Simulation summary

With PBE0-D3(BJ)/SMD//B3LYP-D4, we obtain for the breaking of the silicon-silicon bond in Si(OH)3-SiH3 (a molecular model of silicon) by HF under aqueous conditions (no further explicit waters, etchant at 1 mol/L, direct path with no adduct) (remark: this method missed its lab check; the change with temperature is unreliable) a log10 of the pseudo-first-order Eyring rate constant per bond in s⁻¹ at 80 °C and 1 mol/L etchant of -11.7. With LC-ωPBE-D3(BJ)/SMD//B3LYP-D4, we obtain for the aqueous cleavage of the Si-O bond of Si(OSi(OH)3)2F-OSi(OH)3 (a cluster model of SiO2) by HF with H3O⁺ (associative mechanism, 3 additional explicit waters, preformed etchant complex at 1 mol/L) (remark: this method missed its lab check; the change with temperature is unreliable) a decadic logarithm of the Eyring–Polanyi rate per bond in s⁻¹ at 80 °C with the pre-formed etchant complex at 1 mol dm⁻³ of 0.4. With r2SCAN-D4/SMD//B3LYP-D4, we obtain for Ge–Si bond oxidation in Ge(SiH3)(OH)2-SiH3 (SiGe model cluster) by aqueous HO2⁻ (stepwise oxidation mechanism, 6 additional explicit waters, etchant concentration 1 mol/L) (remark: this method missed its lab check; the change with temperature is unreliable; ωB97M-V's barriers for Ge and SiGe are far above those from measured etch rates) a log10 of the pseudo-first-order Eyring rate constant per bond in s⁻¹ at 80 °C and 1 mol/L etchant of 8.9. With ωB97M-V/C-PCM//B3LYP-D4, we obtain for the aqueous cleavage of the Si-C bond of Si(OH)3-CH2OH (a cluster model of a low-k film, as made or after a plasma) by HF (3 additional explicit water molecules, 1 M etchant, associative mechanism) (remark: this method missed its lab check; the change with temperature is unreliable) a log10 of the pseudo-first-order Eyring rate constant per bond in s⁻¹ at 80 °C and 1 mol/L etchant of -11.8. Calculations on aqueous-phase scission of the silicon–oxygen bond in Si(OSiH3)2(OH)-OSiH3 (a molecular model for SiO2) by H2O2 (whose oxygen–oxygen bond stays intact) (3 additional explicit water molecules, 1 M etchant, associative mechanism) with PBE0-D3(BJ)/SMD//B3LYP-D4 (remark: this method missed its lab check; the change with temperature is unreliable) yield a log10 of the pseudo-first-order Eyring rate constant per bond in s⁻¹ at 80 °C and 1 mol/L etchant of -2.4. Calculations on aqueous acid attack by H3O⁺ on cluster-modeled SiO2 (Si(OH)3-OSiH3) with hydrolytic Si-O bond rupture (1 further explicit water, etchant at 1 mol/L, associative path) with PBE0-D3(BJ)/SMD//B3LYP-D4 (remark: this method missed its lab check; the change with temperature is unreliable; with so few waters the separated reactants lie too high, so the etchant seems too reactive) yield a log10 of the pseudo-first-order Eyring rate constant per bond in s⁻¹ at 80 °C and 1 mol/L etchant of -0.3 and a log10 of the pseudo-first-order Eyring rate constant per bond in s⁻¹ at 160 °C and 1 mol/L etchant of 0.7. Calculations on aqueous Hf-O scission with H3PO4 as the etching species (Hf(OH)3-OHf(OH)3 cluster for HfO2) (1 M etchant, 3 more waters treated explicitly, bond from the metal to the incoming group forms first) with PBE0-D3(BJ)/SMD//B3LYP-D4 (remark: this method missed its lab check; the change with temperature is unreliable; a lower path may exist; the metal has fewer neighbors than in many solids, so may react far more easily than its film; the metal may hold too few waters; ωB97M-V's barriers on metals are below measured ones; forms with a further bridge, which can be much lower, were left out) yield a log10 of the pseudo-first-order Eyring rate constant per bond in s⁻¹ at 80 °C and 1 mol/L etchant of 5.9 and a log10 of the pseudo-first-order Eyring rate constant per bond in s⁻¹ at 160 °C and 1 mol/L etchant of 7.3. With ωB97M-V/C-PCM//B3LYP-D4, we obtain for the aqueous cleavage of the Hf-O bond of Hf(OH)3-OY(OH)2(H2O) (a cluster model of doped or mixed HfO2) by OH⁻ (3 more waters included explicitly, 1 mol dm⁻³ etchant, proceeds by hydrolysis) (remark: this method missed its lab check; the change with temperature is unreliable; the metal has fewer neighbors than in many solids, so may react far more easily than its film; the metal may hold too few waters; ωB97M-V's barriers on metals are below measured ones; forms with a further bridge, which can be much lower, were left out) a log10 of the pseudo-first-order Eyring rate constant per bond in s⁻¹ at 80 °C and 1 mol/L etchant of 0.7. Calculations on the H3O⁺-assisted cleavage of the Si–N bond of Si(NHSiH3)3-NH2 (a Si3N4 model cluster) by HF in water (associative mechanism, 3 additional explicit waters, preformed etchant complex at 1 mol/L) with LC-ωPBE-D3(BJ)/SMD//B3LYP-D4 (remark: this method missed its lab check; the change with temperature is unreliable; ωB97M-V's Si-N barriers are far below those from measured etch rates) yield a decadic logarithm of the Eyring–Polanyi rate per bond in s⁻¹ at 80 °C with the pre-formed etchant complex at 1 mol dm⁻³ of 6.2. With r2SCAN-D4/SMD//B3LYP-D4, we obtain for Ge-Ge cleavage by F⁻(aq) in SiGe modeled as the Ge(GeH3)(SiH3)(OH)-GeH3 cluster (3 more waters included explicitly, 1 mol dm⁻³ etchant, proceeds directly with no adduct) (remark: this method missed its lab check; the change with temperature is unreliable; ωB97M-V's barriers for Ge and SiGe are far above those from measured etch rates) a log10 of the pseudo-first-order Eyring rate constant per bond in s⁻¹ at 80 °C and 1 mol/L etchant of -6.6. With ωB97M-V/C-PCM//B3LYP-D4, we obtain for neutral Si–O bond hydrolysis in Si(OH)2F–OSiH3 (SiO2 cluster model) in water (+3 explicit H2O, pure H2O, associative) (remark: this method missed its lab check; the change with temperature is unreliable) a log₁₀(k_TST/s⁻¹) per bond (pure H₂O, 80 °C) of 3.3 and a log₁₀(k_TST/s⁻¹) per bond (pure H₂O, 160 °C) of 3.4. Calculations on the aqueous cleavage of the Si-O bond of SiF3-OSi(CH3)3 (a cluster model of a silylated oxide or low-k film) by HF (3 additional explicit water molecules, 1 M etchant, associative mechanism) with LC-ωPBE-D3(BJ)/SMD//B3LYP-D4 (remark: this method missed its lab check; the change with temperature is unreliable) yield a log10 of the pseudo-first-order Eyring rate constant per bond in s⁻¹ at 80 °C and 1 mol/L etchant of 4.5.